the reaction Ru(dmpd)2* → Ru(dmpd)* + dmpd* on Ru(10-15) precovered with 1.2 dmpd per nm² (1.69 nm² cell, dmpd: 2,4-dimethylpentadienyl) was studied in rev-vdW-DF2 (remark: this method missed its lab check on clean surfaces' barriers; an adsorbed state may be short-lived; a lower path may have been missed; the saddle is mainly another motion than the bond's breaking; DFT didn't follow the whole path), where its activation barrier from the adsorbed reactant equals 0.32 eV.